Computed values

Within GGA-PBEsol, the band of the Si-O stretch of OH bonded to Si and Zr (one mode per cell) at the reacting site before the step Zr-O-H* + Hf(NMe2)4 → Zr-O-Hf(NMe2)3* + HNMe2 (earlier: ZrCl4 binds at O-H and loses Cl as HCl, then H2O replaces the grafted group's Cl with OH, releasing HCl (three times)) on OH-terminated α-cristobalite SiO2(101) with 4.9 single Si-OH groups per nm² (1.6 nm² cell) (remark: such values missed their lab check in r2SCAN+rVV10) is found to have a harmonic wavenumber of 831 cm-1.